Simulation summary

Within r2SCAN+rVV10, the reaction SiHCl3(g) → SiCl3* + H* (dissociative adsorption) at neighbouring atoms of two dimers in one row (bare Ge and bare Ge) on clean Ge(001)-2×1 (2.56 nm² cell) (remark: this method missed its lab check on barriers) is found to have an activation barrier (from the adsorbed state) of 0.42 eV, a transition-state energy (relative to the separated reactants) of 0.00 eV, a reverse barrier of 1.55 eV and an overall barrier (largest rise from any state to a later one) of 0.42 eV.
Within RPBE//r2SCAN+rVV10, the reaction SiHCl3(g) → SiCl3* + H* (dissociative adsorption) at two top atoms that surface each other across a trough (bare Si and bare Si) on otherwise hydrogen-covered silicon (110) surface (1.25 nm² surface cell) (remark: r2SCAN+rVV10 missed its lab check on barriers) is found to have an activation barrier (from the adsorbed state) of 0.37 eV, a transition-state energy (relative to the separated reactants) of 0.65 eV, a reverse barrier of 2.16 eV and an overall barrier (largest rise from any state to a later one) of 0.65 eV.
The etch step (*O)3Si(OH) + HF(g) + NH3(g) → (*O)3SiF + H2O(g) + NH3(g) (HF replacing OH, with NH3 as the proton's relay) on a-SiO2 surface, OH coverage 4.1 nm⁻² (Si site with initial Si–O bond lengths of 1.60, 1.63, 1.64 and 1.64 Å, cell area 1.45 nm²) was studied in r2SCAN+rVV10 (remark: this method missed its lab check on barriers; a higher saddle may lie on the way; one patch of a glass that a learned potential made; one site of one small amorphous model; the surface is metastable, as it has a lower form), where its activation barrier (from the adsorbed state) equals 0.90 eV, its transition-state energy (relative to the separated reactants) equals -0.94 eV, its reverse barrier (from an intermediate) equals 0.35 eV and its overall barrier (largest rise from any state to a later one, desorption included) equals 1.57 eV.
Within ωB97M-V//r2SCAN+rVV10, the reaction SiH2Cl* + H* → SiH2* + HCl(g) (elimination from an adsorbed fragment; the group's Cl leaves with the other site's H) at an atom of a step's edge and the lower terrace's nearest (C-SiH2Cl and Si-H) on bilayer-stepped 4H-SiC(0001), otherwise H-saturated (2.62 nm² surface cell) (remark: not checked against measurements; the reference surface relaxed to a lower form) is found to have an activation barrier of 2.78 eV and a reverse barrier (from the adsorbed products) of 1.25 eV.
The reaction N-MoF5* + NH3 + NH3 → N-MoF4(NH2)* + NH3·HF (co-reactant's ligand exchange; following N-H* + MoF6 → N-MoF5* + HF; the grafted Mo is bonded to one N of the surface; one surface proton has also moved) on β-Si3N4(0001) with 6.0 NH2 and 6.0 NH per nm² (1.50 nm² cell) was studied in rev-vdW-DF2//r2SCAN+rVV10 (remark: r2SCAN+rVV10 missed its lab check on barriers; the relay never takes the proton), where its activation barrier (from the adsorbed state) equals 0.72 eV, its transition-state energy (relative to the separated reactants) equals -0.13 eV and its reverse barrier (from an intermediate) equals 0.54 eV.
Within HSE06-D3(BJ)//r2SCAN+rVV10, the reaction (O)2Hf(NMe2)2* + H2O → (O)2Hf(NMe2)(OH)* + HNMe2 (co-reactant's ligand exchange; following O-H* + Hf(NMe2)4 → O-Hf(NMe2)3* + HNMe2 and then O-H* + O-Hf(NMe2)3* → (O)2Hf(NMe2)2* + HNMe2; the grafted Hf is bonded to four O of the surface) on hydroxylated m-HfO2(-111) with 2.3 terminal and 2.3 bridging OH groups per nm² (1.31 nm² surface cell) (remark: r2SCAN+rVV10 missed its lab check on barriers; the barrier may be largely the molecule's release from another site) is found to have an activation barrier (from the adsorbed state) of 0.85 eV, a transition-state energy (relative to the separated reactants) of -0.58 eV, a reverse barrier (from the adsorbed products) of 1.02 eV and an overall barrier (largest rise from any state to a later one, desorption included) of 1.22 eV.
Within rev-vdW-DF2//r2SCAN+rVV10, the ligand transfer O* + Hacnac → O-H* + acnac* (acnac = 4-iminopent-2-en-2-olate), which hands acnac to a top Zn atom (originally bonded to 3 O) on clean wurtzite ZnO(10-10) surface (1.34 nm² surface cell) (remark: not checked against measurements) is found to have an activation barrier (from the adsorbed state) of 0.23 eV, a transition-state energy (relative to the separated reactants) of -1.33 eV and a reverse barrier of 0.02 eV.
The reaction O-H* + Ru(PhEt)(Et-chd) → O-Ru(PhEt)(Et-chd·H)* (Ru(PhEt)(Et-chd) = (1-ethyl-1,4-cyclohexadiene)(ethylbenzene)ruthenium) on amorphous TiO2 surface bearing 4.1 OH groups per nm² (1.46 nm² supercell) was studied in optB88-vdW//r2SCAN+rVV10 (remark: r2SCAN+rVV10 missed its lab check on barriers; a higher saddle may lie on the way; a lower path may exist; crowded by its periodic images; one patch of a glass that a learned potential made; the saddle covers only part of the step), where its activation barrier (from the adsorbed state) equals 0.67 eV.
The reaction Ru(chd)(CO)3 → C9H7O3Ru* + H* (by C-H scission; Ru(chd)(CO)3 = tricarbonyl(1,3-cyclohexadiene)ruthenium) on bare Pt(111) (1.07 nm² cell) was studied in optB88-vdW//r2SCAN+rVV10 (remark: r2SCAN+rVV10 missed its lab check on barriers; its electronic state is in doubt; the adsorbed molecule has a nearly broken bond), where its activation barrier (from the adsorbed state) equals 0.68 eV.
The reaction RuCp2 → C10H9Ru* + H* (by C-H scission, with the H going to the surface's N; RuCp2 = bis(cyclopentadienyl)ruthenium) at a full inhibitor layer of ethanol (bound by EtOH → C2H5O* + ½ H2; 6.7 per nm²), less one molecule per cell, on pristine (100) surface of TiN (1.78 nm² supercell) was studied in optB88-vdW//r2SCAN+rVV10 (remark: not checked against measurements; a lower path may exist; its electronic state is in doubt), where its activation barrier (from the adsorbed state) equals 2.59 eV.
Within r2SCAN+rVV10, the reaction iPrOH → C3H7O* + H* (by C-H scission; iPrOH = isopropanol) on clean (110) surface of tungsten (1.13 nm² supercell) (remark: this method missed its lab check on barriers; a lower path may exist) is found to have an activation barrier (from the adsorbed state) of 0.65 eV and a transition-state energy (relative to the separated reactants) of -0.57 eV.
Within r2SCAN+rVV10, the reaction Mo(MeCp)(CO)2(NO) → Mo(MeCp)(CO)2* + NO* (Mo(MeCp)(CO)2(NO) = dicarbonyl(methylcyclopentadienyl)(nitrosyl)molybdenum) on bare Cu(111) (0.88 nm² cell) (remark: this method missed its lab check on barriers; a structure isn't fully relaxed) is found to have an activation barrier (from the adsorbed state) of 0.49 eV and a transition-state energy (relative to the separated reactants) of -0.79 eV.
Within r2SCAN+rVV10, the reaction O-H* + HfCp2Cl2 → O-Hf(C5H5)Cl2* + CpH (HfCp2Cl2 = dichlorobis(cyclopentadienyl)hafnium) on amorphous Ta2O5 surface bearing 4.7 OH groups per nm² (1.27 nm² supercell) (remark: this method missed its lab check on barriers; one patch of a glass that a learned potential made; the slab has a lower form) is found to have an activation barrier (from the adsorbed state) of 1.06 eV and a transition-state energy (relative to the separated reactants) of -0.42 eV.
Within HSE06-D3(BJ)//r2SCAN+rVV10, the reaction AsH3(g) → AsH2* + H* (dissociative adsorption) at the two atoms of one dimer (bare Ge and bare Ge) on clean Ge/Si(001)-(2×1) surface with three Ge layers on top (2.36 nm² surface cell) (remark: r2SCAN+rVV10 missed its lab check on barriers) is found to have an activation barrier (from the adsorbed state) of 0.90 eV, a transition-state energy (relative to the separated reactants) of -0.11 eV and a reverse barrier of 1.72 eV.
Within r2SCAN+rVV10, the reaction MoO2Cl2 → MoOCl2* + O* (dissociative adsorption) on clean aluminum (111) surface (1.10 nm² surface cell) (remark: this method missed its lab check on barriers; a barrierless path may exist; a higher saddle may lie on the way; a lower path may exist; a structure isn't fully relaxed; other bonds change too; the saddle covers only a later part of the step) is found to have an activation barrier (from the start of the path) of 0.08 eV.
Within RPBE//r2SCAN+rVV10, the reaction H2 → H* + H* on pristine (100) surface of TiC (1.21 nm² supercell) (remark: r2SCAN+rVV10 missed its lab check on barriers) is found to have an activation barrier (from the adsorbed state) of 0.86 eV and a transition-state energy (relative to the separated reactants) of 0.93 eV.
Within r2SCAN+rVV10, the etch step *AlF2 + *F → AlF3(g) (the Al is an adatom, and takes F from the terrace) on NiAl(110) with 1.1 F per nm² on its terrace (0.92 nm² surface cell) (remark: not checked against measurements; another form of the site takes a further ligand with no barrier) is found to have an activation barrier of 0.06 eV, a reverse barrier (from the adsorbed products) of 0.21 eV and an overall barrier (largest rise from any state to a later one, desorption included) of 1.49 eV.